Simulation summary

When Co7B3 (P63mc) is calculated with DFT-r2SCAN, the E_f is -0.13 eV atom⁻¹.

When Ti2SnS (R3m) is calculated with DFT-r2SCAN, the E_f is -0.91 eV atom⁻¹.